Ta<sub>6</sub>Co<sub>16</sub>Si<sub>7</sub> (Fm-3m) / r2SCAN / occupation n_5d per Ta atom: 4.0 / occupied Ta 5d band centre relative to E<sub>F</sub>: -2.90 eV / occupation n_3d per Co atom: 7.9 / occupied Co 3d band centre relative to E<sub>F</sub>: -2.43 eV / occupation n_3p per Si atom: 3.1 / occupied Si 3p band centre relative to E<sub>F</sub>: -4.78 eV